Computed values

formula	case	method	remark	result
OH-terminated a-SiO₂, 4.1 OH/nm²	etch step (*O)SiF3 + HCl(g) → *OH + SiClF3(g) (HCl breaking the last Si-O back bond; once the site has reacted with 1 HF), at a site where one Si atom starts bonded to F at 1.56, F at 1.57, F at 1.57, O at 1.59 Å, 1.45 nm² cell	transition-state theory on ωB97M-V//r2SCAN+rVV10 with a CCSD(T) cluster correction	r2SCAN+rVV10 missed its lab check on barriers; one patch of a glass that a learned potential made; one site of one small amorphous model; the surface is metastable, as it has a lower form	log10 of the rate in s⁻¹ at which a free site reacts over the barrier with the gas at 1 Torr, 25 °C -19.4; log10 of the rate in s⁻¹ at which a free site reacts over the barrier with the gas at 1 Torr, 250 °C -10.2; log10 of the rate in s⁻¹ at which a free site reacts over the barrier with the gas at 1 Torr, 600 °C -5.3; log10 k_ads→TS (s⁻¹) at 25 °C, adsorbed state as reactant -13.3; log10 k_ads→TS (s⁻¹) at 250 °C, adsorbed state as reactant -2.5
hydroxylated m-ZrO₂(1̄11) (4.5 bridging OH nm⁻²)	reaction O-Zr(C5H5)(NMe2)2* + H2O → O-Zr(C5H5)(NMe2)(OH)* + HNMe2 (co-reactant's ligand exchange; following O-H* + ZrCp(NMe2)3 → O-Zr(C5H5)(NMe2)2* + HNMe2; the grafted Zr is bonded to two O of the surface), 1.33 nm² cell	transition-state theory on rev-vdW-DF2//r2SCAN+rVV10	r2SCAN+rVV10 missed its lab check on barriers; a higher saddle may lie on the way; the barrier may be largely the molecule's release from another site	decadic logarithm of the rate per available site in 1/s, from the gas phase over the barrier, at 1 Torr and 200 °C -4.8; decadic logarithm of the rate per available site in 1/s, from the gas phase over the barrier, at 1 Torr and 300 °C -3.7; decadic logarithm of the rate per available site in 1/s, from the gas phase over the barrier, at 1 Torr and 400 °C -2.9; log10 k_ads→TS (k in s⁻¹) at 100 °C -8.4; log10 k_ads→TS (k in s⁻¹) at 200 °C -4.0; log10 k_ads→TS (k in s⁻¹) at 300 °C -1.1
(111)-oriented germanium in which every top surface atom carries one F atom	etch step (*Ge)3GeF + HF(g) → (*Ge)2GeF2 + *GeH (HF breaking the Ge-Ge back bond), 1.25 nm² cell	transition-state theory on r2SCAN+rVV10	this method missed its lab check on barriers; a structure isn't fully relaxed	log base 10 of the number of barrier crossings per second per open site from the gas at 25 °C and 1 Torr -20.7; log base 10 of the number of barrier crossings per second per open site from the gas at 250 °C and 1 Torr -10.7; log base 10 of the number of barrier crossings per second per open site from the gas at 600 °C and 1 Torr -5.3
Cl/Si(001)-(2×1)	reaction H2(g) + Cl* → H* + HCl(g) (exchange with a surface group; the two bonds swap partners) at a surface Si atom, 2.36 nm² cell	transition-state theory on HSE06-D3(BJ)//r2SCAN+rVV10	not checked against measurements	decadic logarithm of the rate per available site in 1/s, from the gas phase over the barrier, at 1 Torr and 400 °C -10.5; decadic logarithm of the rate per available site in 1/s, from the gas phase over the barrier, at 1 Torr and 600 °C -7.1; decadic logarithm of the rate per available site in 1/s, from the gas phase over the barrier, at 1 Torr and 800 °C -5.0; decadic logarithm of the rate per available site in 1/s, from the gas phase over the barrier, at 1 Torr and 1000 °C -3.5
otherwise H-terminated 4H-SiC(0001) with bilayer steps	reaction C2H4(g) → C2H4* (addition to dangling bonds; one C atom bonds to the bare site) at a bare C atom at a step's edge, a neighbouring C bears H, 2.62 nm² cell	transition-state theory on rev-vdW-DF2//r2SCAN+rVV10	r2SCAN+rVV10 missed its lab check on barriers	decadic logarithm of the rate per available site in 1/s, from the gas phase over the barrier, at 1 Torr and 1100 °C 1.8; decadic logarithm of the rate per available site in 1/s, from the gas phase over the barrier, at 1 Torr and 1350 °C 2.0; decadic logarithm of the rate per available site in 1/s, from the gas phase over the barrier, at 1 Torr and 1600 °C 2.1
fluorinated (101̄0)-oriented wurtzite ZnO, fluorine areal density 11.9×10¹⁴ cm⁻²	ligand transfer F* + SiCl4 → Cl* + SiFCl3, which hands Cl to a top Zn atom (originally bonded to 4 F and 1 O), 1.34 nm² cell	transition-state theory on r2SCAN+rVV10	this method missed its lab check on barriers; the surface is metastable, as it has a lower form	log10 of the rate in s⁻¹ at which a free site reacts over the barrier with the gas at 1 Torr, 150 °C -0.1; log10 of the rate in s⁻¹ at which a free site reacts over the barrier with the gas at 1 Torr, 250 °C 0.1; log10 of the rate in s⁻¹ at which a free site reacts over the barrier with the gas at 1 Torr, 350 °C 0.3; log10 k_ads→TS (s⁻¹) at 150 °C, adsorbed state as reactant 5.1; log10 k_ads→TS (s⁻¹) at 250 °C, adsorbed state as reactant 6.3; log10 k_ads→TS (s⁻¹) at 350 °C, adsorbed state as reactant 7.2
H-covered Si₀.₅Ge₀.₅(100) surface (2×1, 1 H on each dimer atom)	etch step (*GeH)(*Si)2SiH + H2O(g) → (*GeH)(*Si)SiH(OH) + *SiH (H2O breaking the Si-Si back bond), at the Si that starts bonded to H at 1.49, Si at 2.35, Si at 2.36 and Ge at 2.46 Å, whose 2.36 Å bond breaks, 1.22 nm² cell	transition-state theory on RPBE//r2SCAN+rVV10	r2SCAN+rVV10 missed its lab check on barriers; one random arrangement of the alloy	log base 10 of the number of barrier crossings per second per open site from the gas at 25 °C and 1 Torr -25.6; log base 10 of the number of barrier crossings per second per open site from the gas at 250 °C and 1 Torr -13.6; log base 10 of the number of barrier crossings per second per open site from the gas at 600 °C and 1 Torr -7.1
bare tetragonal SrTiO3(001), SrO-ended	etch step CH2F2(g) → CH2F (on 1 O and 1 Sr) + F (on 2 Sr) (CH2F2 breaking its C-F bond), 1.21 nm² cell	transition-state theory on ωB97M-V//r2SCAN+rVV10	not checked against measurements	log10 of the rate in s⁻¹ at which a free site reacts over the barrier with the gas at 1 Torr, 25 °C -25.3; log10 of the rate in s⁻¹ at which a free site reacts over the barrier with the gas at 1 Torr, 250 °C -13.7; log10 of the rate in s⁻¹ at which a free site reacts over the barrier with the gas at 1 Torr, 600 °C -7.2; log10 k_ads→TS (s⁻¹) at 25 °C, adsorbed state as reactant -22.9; log10 k_ads→TS (s⁻¹) at 250 °C, adsorbed state as reactant -7.7; log10 k_ads→TS (s⁻¹) at 600 °C, adsorbed state as reactant 0.4
β-Si₃N₄(0001) (OH: 6.0 nm⁻², NH: 6.0 nm⁻²)	etch step (*N)2(*NH)Si(OH) + H2O(g) → (*N)2Si(OH)2···*NH2 (H2O adding across the Si-N back bond (to *NH), with a neighbouring group of the surface as the proton's relay), 1.50 nm² cell	transition-state theory on rev-vdW-DF2//r2SCAN+rVV10	r2SCAN+rVV10 missed its lab check on barriers; the surface is metastable, as it has a lower form	log base 10 of the number of barrier crossings per second per open site from the gas at 25 °C and 1 Torr -17.9; log base 10 of the number of barrier crossings per second per open site from the gas at 250 °C and 1 Torr -9.8; log base 10 of the number of barrier crossings per second per open site from the gas at 600 °C and 1 Torr -5.4; log10 of the elementary-step rate constant in s⁻¹ from the adsorbed state at T = 25 °C -16.2; log10 of the elementary-step rate constant in s⁻¹ from the adsorbed state at T = 250 °C -4.4; log10 of the elementary-step rate constant in s⁻¹ from the adsorbed state at T = 600 °C 1.8
bare rutile GeO2(110)	etch step *Ge + *OH + HF(g) → *Ge-F + H2O(g) (HF turning OH into H2O; once the site has reacted with 1 HF), 1.07 nm² cell	transition-state theory on HSE06-D3(BJ)//r2SCAN+rVV10	not checked against measurements; sensitive to the slab's thickness; the products lie above the transition state	log10 of the rate in s⁻¹ at which a free site reacts over the barrier with the gas at 1 Torr, 600 °C 4.4; log10 k_ads→TS (s⁻¹) at 25 °C, adsorbed state as reactant 11.3; log10 k_ads→TS (s⁻¹) at 250 °C, adsorbed state as reactant 11.7; log10 k_ads→TS (s⁻¹) at 600 °C, adsorbed state as reactant 12.0